{"compound": "orthorhombic MgSiN2", "space_group": "Pna21", "system": "V substituting for Si, 1 in 8", "method": "HSE", "remark": "doubtful: it includes the strain energy of another functional's geometry", "substitution energy [eV]": 1.2}
{"compound": "TaCr2", "space_group": "Fd-3m", "system": "Na_Cr center, sublattice concentration 1/16", "method": "r²SCAN+rVV10", "substitution energy [eV]": 4.7}